Calculated properties

Li2BeSi (space group P63/mmc) by PBEsol => resistivity of a square wire of width 8 nm at room temperature 40.9 μΩ cm
PdIn (space group Pm-3m) by r2SCAN+rVV10 => ρ_calc 10.69 g/cm^3, E_compound − E_competing phases -6 meV/atom, cohesive energy 4.13 eV per atom, DOS at E_F 0.31 per eV per atom
Na2MgTiS4 (space group Pc) by r2SCAN => ρ_calc 2.03 g/cm^3, E_compound − E_competing phases 56 meV/atom, cohesive energy 4.04 eV per atom
rock salt TiC by PBEsol => ρ(300 K) 12.5 μΩ cm [measured: resistivity 52 μΩ cm]
Li2CuTaSe4 (space group P-42m) by r2SCAN => calculated energy gap 2.14 eV
Li2RuSi (space group I4/mmm) by PBEsol => magnetic moment per atom 0.00 μB/atom
BaTeF6 (space group Fdd2) by r2SCAN => magnetic moment per atom 0.00 μB/atom
Ni2AlGe2 (space group P-3m1) by r2SCAN => magnetic moment per atom 0.00 μB/atom
K2NiF4-type Ca2GeO4 by r2SCAN => formation energy -2.70 eV per atom
LiScO2 (space group I41/amd) by r2SCAN => effective mass of the large electron polaron 1.216 mₑ, Fröhlich coupling constant for electrons 2.51, Fröhlich polaron binding energy for electrons 207.2 meV, mean LO-phonon energy E_LO 81 meV, high-frequency dielectric constant ε_∞ used in the polaron model 3.94, static dielectric constant ε_0 in the Fröhlich polaron model 23.0
Ba2CaCl6 (space group P-62m) by the Bethe-Salpeter equation (on r2SCAN's bands) => S_1 exciton binding energy (BSE) 0.573 eV, E(S_1) − E(T_1) 22.5 meV
Tl2TiF6 (space group P-3m1) by HSE06 => calculated energy gap 4.90 eV
Ta2Ru3RhB4 (space group P1) by r2SCAN => maximum on-site magnetic moment 0.26 μB, μ_0M 0.07 T, Fermi-level spin polarization magnitude 34 %, energy of the lowest non-ferromagnetic order relative to the ferromagnetic state 3 meV per magnetic atom
CsAgZnTe2 (space group Cmme) by Boltzmann equation in r2SCAN+rVV10 => mean fractional phonon linewidth ⟨Γ/ω⟩ at room temperature from vdW-corrected r²SCAN 14.9 %
TaO2(ClO2) (space group P21) by r2SCAN+rVV10 => magnetic moment per atom 0.00 μB/atom
YTc2Si2 (space group I4/mmm) by r2SCAN (remark: the magnetic order is undecided) => magnetic moment per atom 0.09 μB/atom
Ca3SbH(BH4)2 (space group P21) by PBEsol => calculated min. direct gap 1.81 eV, calculated band gap with SOC 1.61 eV
Rb3NbTe4 (space group Pnma) by r2SCAN+rVV10 (remark: without LO-TO splitting) => highest optical phonon frequency at Γ 273 cm⁻¹
BaSn2I6 (space group P-31m) by r2SCAN+rVV10 => atomic volume 45.7 Å^3/atom
ZnCH2F4 (space group F-43m) by r2SCAN => ρ_calc 2.86 g/cm^3, cohesive energy 3.73 eV per atom
AlAsO4 (space group Cmmm) by r2SCAN => reflectance at a wavelength of 58.4 nm from time-dependent density functional theory 24.7 %, reflectance at a wavelength of 30.4 nm from time-dependent density functional theory 1.04 %, inverse absorption coefficient α⁻¹ at 58.4 nm from time-dependent density functional theory 5.1 nm, inverse absorption coefficient α⁻¹ at 30.4 nm from time-dependent density functional theory 23.5 nm
ScAuAl (space group P-62c) by PBEsol, Reuss's bound at 300 K => Reuss lower bound on the bulk modulus at room temperature from GGA-PBEsol 110.1 GPa
fcc LaH3 by r2SCAN+rVV10 => magnetic moment per atom 0.00 μB/atom
MgInF3 (space group Pm-3m) by r2SCAN with independent particles and HSE06's gap, at 589 nm => Δn at 589 nm (for hν < direct E_g) 0.000, index of refraction at λ = 589 nm (if hν is below the direct bandgap) 1.95
As3PS6 (space group P1) by r2SCAN+D4 (remark: without LO-TO splitting) => highest optical phonon frequency at Γ 468 cm⁻¹
KBS2 (space group R-3c) by r2SCAN => highest zone-centre vibrational wavenumber excluding the longitudinal-optical (LO) shift 952 cm⁻¹, dominant Raman peak position (120–400 cm⁻¹ window) 314 cm⁻¹, Raman efficiency of the most intense line between 120 and 400 cm⁻¹ 154.5 10⁻⁹ per cm and steradian, combined scattering efficiency of all Raman peaks from 120 to 400 cm⁻¹ (longitudinal optical phonons omitted) 355.2 10⁻⁹ per cm and steradian, area of the most intense Raman band in the 120–400 cm⁻¹ range as a percentage of the full-spectrum area 18 %
YIrTe (space group F-43m) by r2SCAN => magnetic moment per atom 0.00 μB/atom
DyRh2Bi (space group Fm-3m) by r2SCAN => formation energy -0.57 eV per atom
Cr2GeSe4 (space group C2/m) by r2SCAN+rVV10 => ρ_calc 5.50 g/cm^3, E_compound − E_competing phases 57 meV/atom, cohesive energy 3.81 eV per atom
Ba2Cd2SbAs2 (space group C2/m) by r2SCAN+rVV10 => m_h* along the heaviest direction 6.10 mₑ, splitting between the top two valence bands at the VBM 0.50 eV, minimum energy separation to the next conduction band for states near the CBM 0.39 eV, smallest energy separation to the next band among states near the valence band maximum 0.31 eV, max(⟨m_e*⟩, ⟨m_h*⟩) 0.36 mₑ, contrast between electron and hole directions 5.7
Rb2HgO2 (space group I4/mmm) by r2SCAN => formation energy -1.13 eV per atom
CaPt3O4 (space group Pm-3n) by r2SCAN => current spin polarization (I_maj − I_min)/(I_maj + I_min) 0.0 %, ω_p,min over all directions 1.73 eV, largest principal value of the plasma frequency tensor 1.73 eV, ρλ figure of merit 62.8 10⁻¹⁶ Ω m², resistivity × electron MFP, best axis 62.8 10⁻¹⁶ Ω m², ρ × λ (worst-case axis) 62.8 10⁻¹⁶ Ω m²